According to HSE06 hybrid DFT, tetragonal Nb-Ni compound NbNi$_{4}$ (space group I4/m) (remark: without LO-TO splitting) has a highest zone-center phonon of 240 cm-1.